Calculated properties

Q: What does hybrid DFT (HSE06) give for Au3Zn13 [#38] (remark: doubtful)?
A: The D(E) averaged from about 0.4 eV below to about 0.4 eV above EF is 0.241 states/eV per atom.

Q: What does PET-OMat-S (machine-learned potential) give for a C(i)^× center in Mg2YAg [#216] (32-atom cell, from the pure elements)?
A: The E_form is 1.14 eV.

Task: estimate the DFT (r2SCAN) result for FeIr6Pt [#123].
Answer: cell parameter a 3.846 angstrom and unit-cell edge length c 7.644 angstrom

Task: estimate the r2SCAN+D4 result for a (11-20)-oriented surface of AuCuGa2O4 [#187] (6.0 Å film).
Answer: surface energy 1.27 J/m²